DFT results

At the DFT (r2SCAN) level, MgSc2WO4N2 (space group P1) shows a net magnetic moment μ of 0.00 μ_B/atom.
According to DFT (r2SCAN), CrGa2 (space group P4/mmm) has a net magnetic moment μ of 0.00 μ_B/atom.